Computed values

Within r²SCAN, an In atom (neighbours O at 2.11, 2.13, 2.18, 2.20 and 2.24 Å; H at 1.90 Å; nearest metal Zn at 2.84 Å; 1.9 Å from the defect) at two interstitial H from a split H2 (charge 0; as one H on metal and a hydroxyl; the metals nearest to either H are In at 1.9 Å, Zn at 2.4 Å, Zn at 2.4 Å, Zn at 2.5 Å and Zn at 2.5 Å) in In-Ga-Zn oxide (amorphous, 2:1:2 metal atomic ratio) (remark: such values missed their lab check, which had only other elements; a learned potential made the glass) is found to have a QCC C_Q for In-115 of 157 MHz and an EFG asymmetry parameter η of 0.36.